Simulation summary

compound  case  theory  remark  result
unsupported 8-cation-layer (011) slab cleaved from ferroelectric o-HfO2 (Pca21)  peroxide-type oxygen adsorption on both sides, 3 O per side per 37 Å² cell, polar c-axis  one-shot HSE06 on r2SCAN+rVV10 orbitals and geometries  this method missed its lab check; the k-mesh can miss a band edge  ionization energy from the bulk VBM at the positive polar surface 8.60 eV; ionization energy (IE) from the bulk VBM at the face with negative polarization charge 9.85 eV
unsupported 6-cation-layer (101) slab cleaved from ferroelectric o-Hf0.5Zr0.5O2 (Pca21)  polarized along c, alternating planes of hafnium and zirconium, F⁻ attached to the positive face and fluorine substituted for oxygen on the negative face, 1 of each per 37 Å²  r2SCAN+rVV10  not checked against measurements; the k-mesh can miss a band edge  ionization energy at the positive polar face 7.13 eV; ionisation potential at the negatively polarised face 7.46 eV; EA (positive polar face) 3.01 eV; EA of the negatively polarized surface 3.33 eV; computed bandgap energy (counting any surface states) 4.12 eV
unsupported (001) nanosheet comprising 6 cationic layers of t-ZrO2 (P42/nmc)  1 adsorbed HCl per face per 26 Å² surface unit cell, indices based on a 3.6 × 3.6 × 5.2 Å unit cell  HSE06 on r2SCAN+rVV10 geometries  not checked against measurements; the film left that phase as it relaxed, and what it became depends on the search; sensitive to the arrangement of H; the k-mesh can miss a band edge  ionisation potential averaged over the two faces 8.58 eV; depth of the conduction band minimum below the vacuum level, averaged over both faces 3.75 eV; computed bandgap energy (counting any surface states) 4.83 eV